DFT results

GGA-PBE run on Sn4S5Te2Se, 2D form (remark: doubtful) finished: workfunction = 5.08 eV
PW91 run on PdTaNbS6, 2D form, ε_biax = +2% in plane finished: workfunction = 5.56 eV
GGA-PBEsol run on HfTaTe4, 2D form, ε_biax = +2% in plane finished: workfunction = 4.58 eV
SCAN run on Hf3TaS6Se2, sheet, +6% biaxial strain in its plane finished: workfunction = 5.18 eV
r²SCAN run on NbSeTe, 2D form, ε_biax = +2% in plane finished: workfunction = 5.38 eV
GGA-PBE run on In2Te3, 2D form finished: workfunction = 5.38 eV
LDA run on WPI, 2D form, ε_biax = +1.5% in plane (remark: doubtful) finished: workfunction = 3.34 eV
LDA run on MoReSe4, sheet, +0.5% biaxial strain in its plane finished: workfunction = 4.52 eV